DFT results

HSE06 gives the (110) surface of ThAu2In [Fm-3m] (7.5 Å film) (remark: doubtful: it includes the strain energy of another functional's geometry) a surface energy of 1.11 J/m^2.
MS-B86bl predicts that the (0001) surface of rhombohedral Al<sub>4</sub>Cu<sub>2</sub>Fe [R-3m, No. 166] (6.6 Å film) (remark: doubtful: it includes the strain energy of another functional's geometry) has a surface energy of 1.46 J/m^2.
LDA predicts that the (110) surface of tetragonal Al<sub>2</sub>SiSe [I-42d, No. 122] (8.0 Å film) (remark: doubtful: it includes the strain energy of another functional's geometry) has a surface energy of 0.82 J/m^2.
optB88-vdW predicts that the (110) surface of tetragonal ordered LaIn<sub>0.5</sub>Ga<sub>0.5</sub> [P4/mmm, No. 123] (5.4 Å film) (remark: doubtful: it includes the strain energy of another functional's geometry) has a surface energy of 0.88 J/m^2.
LDA predicts that the (001) surface of CdSnGe2O6 [C2/c] (5.3 Å film) (remark: doubtful: it includes the strain energy of another functional's geometry) has a surface energy of 0.62 J/m^2.
PBEsol gives the (110) surface of ScAuZnAl [F-43m] (11.4 Å film) a surface energy of 1.23 J/m^2.
PET-MAD-S 1.6 (machine-learned potential) gives the (0001) surface of rhombohedral W<sub>4</sub>Nb<sub>3</sub> [R-3m, No. 166] (12.9 Å film) a surface energy of 3.18 J/m^2.
optB88-vdW predicts that the (11-20) surface of rhombohedral Ga<sub>2</sub>Zn<sub>2</sub>SrBa<sub>2</sub> [R-3m, No. 166] (11.2 Å film) (remark: doubtful: it includes the strain energy of another functional's geometry) has a surface energy of 0.65 J/m^2.
HSE06 gives the (110) surface of V5RhPt4 [P4/mmm] (7.6 Å film) (remark: doubtful: it includes the strain energy of another functional's geometry) a surface energy of 2.90 J/m^2.
PET-OMat-S (machine-learned potential) gives the (110) surface of orthorhombic Ni<sub>3</sub>Cs<sub>2</sub>S<sub>4</sub> [Fmmm, No. 69] (10.1 Å film) a surface energy of 0.64 J/m^2.
r2SCAN+SOC gives the (100) surface of Nb6VPt [I4/mmm] (4.6 Å film) (remark: doubtful: it includes the strain energy of another functional's geometry) a surface energy of 2.27 J/m^2.
HISS predicts that the (110) surface of tetragonal ZnCr<sub>4</sub>V<sub>5</sub> [P4/mmm, No. 123] (8.2 Å film) (remark: doubtful: it includes the strain energy of another functional's geometry) has a surface energy of 3.04 J/m^2.
EAM (force field) predicts that the (11-20) surface of Ni3CuAl3 [R3m] (4.0 Å film) has a surface energy of 1.53 J/m^2.
r2SCAN+SOC predicts that the (110) surface of tetragonal Al<sub>2</sub>La<sub>3</sub>Mg [P4/mmm, No. 123] (5.3 Å film) has a surface energy of 0.83 J/m^2.
r²SCAN gives the (110) surface of tetragonal VZr<sub>4</sub>CN<sub>4</sub> [I4mm, No. 107] (4.5 Å film) a surface energy of 1.57 J/m^2.
HSE06 predicts that the (110) surface of cubic GaAgMgCa [F-43m, No. 216] (4.9 Å film) (remark: doubtful: it includes the strain energy of another functional's geometry) has a surface energy of 0.59 J/m^2.
HSE06 gives the (10-10) surface of Rb2LiCrBr6 [P-3m1] (12.6 Å film) a surface energy of 0.08 J/m^2.
PBEsol predicts that the (100) surface of tetragonal InPtMg [I4mm, No. 107] (8.7 Å film) has a surface energy of 1.29 J/m^2.
r²SCAN predicts that the (010) surface of orthorhombic WVTaSi<sub>6</sub> [Fmm2, No. 42] (7.9 Å film) has a surface energy of 2.18 J/m^2.
WC gives the (100) surface of MgNi5 [Cmmm] (10.7 Å film) (remark: doubtful: it includes the strain energy of another functional's geometry) a surface energy of 2.45 J/m^2.
WC gives the (110) surface of tetragonal cadmium difluoride [P4<sub>2</sub>/mnm, No. 136] (10.8 Å film) (remark: doubtful: it includes the strain energy of another functional's geometry) a surface energy of 0.41 J/m^2.
MEAM (force field) gives the (100) surface of tetragonal PtFe<sub>3</sub> [I4/mmm, No. 139] (9.1 Å film) a surface energy of 2.69 J/m^2.
mBEEF gives the (10-11) surface of rhombohedral CrInO<sub>3</sub> [R-3, No. 148] (8.6 Å film) (remark: doubtful: it includes the strain energy of another functional's geometry) a surface energy of 1.68 J/m^2.
r²SCAN gives the (110) surface of cubic SnAgMg [F-43m, No. 216] (4.6 Å film) a surface energy of 0.79 J/m^2.